Calculated properties

Crystal, Symmetry, Functional, Remark, Result
AgSn₂SbTe₄, Cmmm, r²SCAN+rVV10, -, volumetric mass density 6.84 g/cm^3; energy relative to competing phases 23 meV per atom; E_coh 3.04 eV per atom; density of states at the Fermi level 0.07 per eV per atom
SrPtAl4Si2, P4/mmm, DFT-PBEsol, -, average volume per atom 18.4 Å3/atom
hexagonal GeSb₂Te₄, -, "r²SCAN+D4, averaged at 300 K", -, average hole effective mass 0.13 mₑ
Pd₂Hg, Cmmm, DFT-r2SCAN, -, ρ(300 K) 6.6 μΩ cm
CsInF₄, P4/mmm, DFT-r2SCAN, -, enthalpy of formation -2.92 eV per atom
Cs₂RbSbO₃, P2₁3, DFT-r2SCAN, -, average volume per atom 26.1 Å3/atom
defect chalcopyrite CdAl2Te4, I-4, DFT-r2SCAN, -, mean refractive index change per unit pressure 26.38 10⁻³ per GPa; highest photoelastic stress coefficient 41.82 per TPa; maximum acousto-optic figure of merit M2 for longitudinal waves 31.35 10⁻¹⁵ s³/kg; max. Brillouin FOM (n⁷p²/ρv) 782 10⁻⁹ m² s/kg
LiScSe₂, P3m1, DFT-r2SCAN, without LO-TO splitting, highest Γ-point phonon frequency 377 cm^-1
RhSiP, F4̄3m, DFT-PBEsol, -, volumetric mass density 6.00 g/cm^3; density of states at the Fermi level 0.43 per eV per atom
KMn₂SbSe, I4mm, r²SCAN+rVV10, -, average volume per atom 25.9 Å3/atom
CsSbO₂, Pbcm, DFT-r2SCAN, -, enthalpy of formation -1.62 eV per atom
Sc₂RuIn, Fm3̄m, DFT-r2SCAN, -, magnetization M 0.00 Bohr magnetons per atom
Pb₂HgO₂I₂, C2/m, r²SCAN+rVV10, -, average volume per atom 25.6 Å3/atom
W₃O₆(BO₃)₂, P2, DFT-r2SCAN, -, enthalpy of formation -2.34 eV per atom
PbBeB₂O₅, P2₁/c, DFT-r2SCAN, -, average volume per atom 10.2 Å3/atom
Y₈C₃I₉, C2/m, DFT (LDA), -, volumetric mass density 5.87 g/cm^3; density of states at the Fermi level 0.25 per eV per atom
YB₃O₆, Pca2₁, DFT-r2SCAN, -, high-frequency relative permittivity 3.39
MnPd2Cu, Fm-3m, DFT-r2SCAN, -, average volume per atom 14.0 Å3/atom
MoO₃·H₂O, Cc, "r²SCAN, of the electrons alone, at long wavelengths", -, birefringence 0.301; optical index n 2.026
FeRh₂Zn, Fm3̄m, DFT-r2SCAN, -, calculated bandgap 0.00 eV
Na2BaO2, P-3m1, r²SCAN with spin-orbit coupling, -, "VB-edge spin splitting Δv from r2SCAN 0.000 meV; r2SCAN Rashba coefficient αR at the valence band maximum 0.00 eV Å; spin splitting at the bottom of the conduction band with the r2SCAN meta-GGA 0.000 meV; αR (CBM, r2SCAN) 0.00 eV Å; r2SCAN VBM valley splitting 0.000 meV"
FeCoAl₂, P4/mmm, DFT-r2SCAN, -, enthalpy of formation -0.38 eV per atom
CaB₂C₂, P4/mbm, DFT-r2SCAN, -, enthalpy of formation -0.41 eV per atom
CaSnS2, P4/mmm, r²SCAN+rVV10, -, calculated bandgap 0.00 eV